compound & symmetry & case & functional & remark & result \\
\hline
ordered AlP0.4As0.6 & No. 44 & - & HSEsol & - & calculated min. direct gap 2.057 eV \\
Gd5CuBi3 & P-62m & - & PBE+U & - & largest single-site spin moment (m_max) 7.210 μ_B \\
HoAs & Fm-3m & +3% biaxial strain in the (110) plane & DFT-PBEsol & not the ground state & ρ 8.132 g/cm^3; mean nearest-neighbour distance 2.883 angstrom; minimum first-shell distance around Ho 2.883 angstrom; largest Ho–ligand distance in the first coordination shell 2.949 angstrom \\
ZrNbN2 & Imma & - & PET-MAD-S 1.6 (machine-learned potential) & - & ΔH_f -1.5 eV atom⁻¹ \\